First-principles data

| Formula | Space group | System | Method | Remark | Result |
|---|---|---|---|---|---|
| Ta3N5 | Cmcm | Ag on Ta's site, on the 8f site with 6 N neighbours at a mean 2.09 Å | DD-RSH-CAM | - | distance from the Ag atom to its nearest neighbour, N (charge +4) 2.04 Å; displacement of the Ag atom from the lattice site (charge +4) 0.15 Å; distance from the Ag atom to its nearest neighbour, N (charge +2) 2.28 Å; displacement of the Ag atom from the lattice site (charge +2) 1.59 Å; distance from the Ag atom to its nearest neighbour, N (charge -3) 2.07 Å; displacement of the Ag atom from the lattice site (charge -3) 0.13 Å |
| Mo(110) surface with θ_O = 0.5 ML in threefold hollow sites and (2×1) order | - | one impact of a neutral 25 eV Kr atom, incident along the normal, aimed at a point 0.1 Å from the highest Mo atom, on a line that passes 1.77 Å from O 1.1 Å above the top and 1.78 Å from O 1.1 Å above the top, slab at 0 K | PBEsol on r2SCAN geometries | not checked against measurements; one trajectory, not a mean | lasting energy change (of the relaxed slab and whatever left it, at rest, over the untouched slab and the free projectile) 0.34 eV |